| compound | space group | system | functional | result |
|---|---|---|---|---|
| MnP-type nickel monosilicide | Pnma, No. 62 | under biaxial strain of +1.5% in the (001) plane | MACE-MPA-0 (machine-learned potential) | E_strained − E_unstrained 4.080 meV atom⁻¹; direction-averaged in-plane stress σip (positive for tension) 3.509 GPa |
| SrCaO2 | R-3m | -2.4% uniaxial strain along [0001] | DFT-LDA | E_strained − E_unstrained 4.542 meV atom⁻¹; uniaxial stress (tension positive) -4.024 GPa |
| tetragonal Cu2ZnSnS4 (CZTS) | I-42m, No. 121 | under biaxial strain of +0.8% in the (001) plane | DFT (PBE) | E_strained − E_unstrained 0.567 meV atom⁻¹; direction-averaged in-plane stress σip (positive for tension) 0.634 GPa |
| monoclinic GaAlO3 | C2/m, No. 12 | shear strain of +5.4% between the [001] and [010] directions | PET-MAD-S 1.6 (machine-learned potential) | E_strained − E_unstrained 5.142 meV atom⁻¹; τ_shear 3.024 GPa |